## (010) P4N6O surface [Pnnm], 10.3-Å-thick slab
AM05 results
remark: doubtful: it includes the strain energy of another functional's geometry
surface energy per unit area: 1.18 J m⁻²